Computed values

At the hybrid DFT (HSE06) level, CuIMgTe [P$\bar{4}$2$_{1}$m] shows a calculated energy gap of 2.70 eV.

According to hybrid DFT (HSE06), AgO$_{8}$Si$_{7}$Sr$_{24}$ [Pm] has a calculated energy gap of 0.60 eV.

At the DFT (r2SCAN) level, Ca4NiHf3O12 [P-1] shows a calculated energy gap of 1.20 eV.

At the HSEsol level, MgSO4 [I-4] shows a calculated energy gap of 7.48 eV.

At the r²SCANh level, O$_{32}$Sn$_{7}$Sr$_{16}$W [P2/m] shows a calculated energy gap of 1.22 eV.

At the DFT (r2SCAN) level, O$_{15}$Rb$_{4}$U$_{5}$ [P4/mmm] shows a calculated energy gap of 0.55 eV.

At the DFT (r2SCAN) level, CuTiZn$_{2}$ [P4/mmm] shows a calculated energy gap of 0.00 eV.

According to hybrid DFT (HSE06), AsGaO$_{4}$ [P$\bar{4}$2$_{1}$m] has a calculated energy gap of 2.74 eV.

According to hybrid DFT (HSE06), Ge$_{4}$S$_{6}$Si [Cc] has a calculated energy gap of 2.22 eV.

According to hybrid DFT (HSE06), Ba3Y2O6 [I4/mmm] has a calculated energy gap of 3.99 eV.

At the G0W0 with spin-orbit coupling level, W2TeSe3 [R3m] shows a calculated energy gap of 1.25 eV.

According to r²SCAN+U, O3-Na$_{3}$Ni$_{2}$O$_{6}$Sb has a calculated energy gap of 3.15 eV.

At the DFT (PBEsol) level, N$_{36}$Ti$_{35}$ [P3m1] shows a calculated energy gap of 0.00 eV.

According to r²SCANh, Sr2CdGe3(PO4)6 [C2/c] has a calculated energy gap of 5.26 eV.

At the DFT (r2SCAN) level, PdSi$_{9}$ [R$\bar{3}$m] shows a calculated energy gap of 0.00 eV.

At the hybrid DFT (HSE06) level, BaO$_{4}$SrTi [P4/nmm] shows a calculated energy gap of 3.51 eV.